Experimentally, CdS (hexagonal, P63mc) has a formation enthalpy of -161.9 kJ/mol, or -0.839 eV/atom. At the BEEF-vdW level, cadmium sulfide in P4_2/mnm (remark: doubtful: it includes the strain energy of another functional's geometry) shows an E_form of -0.65 eV per atom.

At the HSE06 level, aluminum monoxycarbide(110) surface in I-42d (t_film = 7.8 Å) shows an average nearest-neighbor distance ⟨dNN⟩ of 1.861 Å, a film thickness (nucleus to nucleus) of 6.544 Å and a min. internuclear distance of 1.766 Å.

At the LDA (VWN) level, Rh2Pt in I4/mmm shows a near-Fermi-level density of states (DOS, window half-width ≈ 0.2 eV) of 1.565 states/eV per atom and an average band velocity magnitude at EF of 4.290 10⁵ m/s.

At the r2SCAN level, the Nb_Sn defect in LiNbO3-type zinc metastannate (x_Nb = 7.14%) shows a cell length a of 5.279 Å, a length of lattice vector c of 14.06 Å, an avg. dopant–NN distance (6 neighbors) of 2.010 Å and a ΔV_atom/V_atom of 0.605 %.